Calculated properties

Task: estimate the PET-OMat-S (machine-learned potential) result for Co2PtPdSi2 [#99].
Answer: B0 192 GPa

Task: estimate the PBEsol+D3 result for Ga2SiTe [#122].
Answer: B0 60 GPa

Task: estimate the PET-OMat-S+D3(BJ) (machine-learned potential) result for W2Mo2SeS7 [P1].
Answer: B0 57 GPa

Task: estimate the HSEsol result for Nb3Zn [#223].
Answer: B0 183 GPa

Q: What does PBEsol give for Fe6In5Pb [Immm]?
A: The B0 is 114 GPa.

Task: estimate the PET-OMAD-S (machine-learned potential) result for MgZrTa [#67].
Answer: B0 77 GPa

Q: What does LDA give for Al2SnSe [#122]?
A: The B0 is 54 GPa.

Q: What does PBEsol give for V3GaO6 [#146]?
A: The B0 is 232 GPa.

Q: What does r2SCAN give for CSi11 [#25]?
A: The B0 is 105 GPa.

Task: estimate the LDA result for Zn2GaPN4 [I-4].
Answer: B0 207 GPa

Task: estimate the PET-OMat-S (machine-learned potential) result for Pd2AlGaTe8 [#2].
Answer: B0 56 GPa

Q: What does LDA give for CdHgZn2Te4 [#82]?
A: The B0 is 50 GPa.

Q: What does PET-OMat-S (machine-learned potential) give for HfPdNi [#107]?
A: The B0 is 154 GPa.

Task: estimate the PBEsol result for Mg4NiTl [#97].
Answer: B0 56 GPa

Q: What does MACE-MPA-0 (machine-learned potential) give for Cd4HgO5 [I4/m]?
A: The B0 is 119 GPa.

Task: estimate the PBEsol result for KGeAs [P63mc].
Answer: B0 35 GPa